DFT results

Crystal & Space group & System & Functional & Formation enthalpy [eV/atom] \\
\hline
zircon-type erbium vanadate & - & - & r2SCAN & -3.3 \\
FeNi$_3$ & No. 194 & - & r2SCAN & -0.1 \\
BaSrMgIrO$_6$ & No. 216 & - & r2SCAN & -2.3 \\
GeC4F2 & C2/m & no spin & r²SCAN+rVV10 & -0.9 \\